Simulation summary

Compound  Case  Functional  Remark  Solution energy (taking up hexagonal Nd2O3 and giving off monoclinic HfO2) [eV per Nd]  Doping-induced change in the vacuum level difference (dopant-side surface minus opposite surface) [eV]
M-phase (P21/c) HfO<sub>2</sub> (-111) film with 6 layers of metal ions and vacuum on both sides  unpassivated, 44 Å² cell containing 2 Nd_Hf and 1 oxygen vacancy, dopants in the first cation layer at the surface  r²SCAN+rVV10  not checked against measurements  -0.501  -1.41